Calculated properties

Compound; System; Functional; Remark; net GPC (W, 100 °C) [atoms/nm²]
thermal ALD of W on W(110) from W(C6H6)2, then CH3CH2I, then H2; doses: 10 Pa for 2 s then 100 Pa for 10 s then 100 Pa for 10 s, with 5 s purges; a mean-field microkinetic model on r²SCAN+rVV10//rev-vdW-DF2 (worse than guessing on published processes); "this model missed its lab check; the model has no sink for the precursor's carbon, so any that stays limits growth; no growth of W, with solid WC favoured; that may be false, as this functional puts deposition too far uphill; the lack of growth may be false, as a ligand can't leave in the model"; 0.00